When Y2AgBi4 (P-4m2, tetragonal) is calculated with r2SCAN+rVV10, the volume is 28.4 Å^3/atom. We ran r2SCAN meta-GGA on MnCuZn6 (P4/mmm, tetragonal) and found that its volume is 13.5 Å^3/atom. We ran r2SCAN+rVV10 on La4AsSeS2 (P2/m, monoclinic) and found that its volume is 27.0 Å^3/atom. When V4Ru5Ga (P4/mmm, tetragonal) is calculated with r2SCAN meta-GGA, the volume is 13.4 Å^3/atom.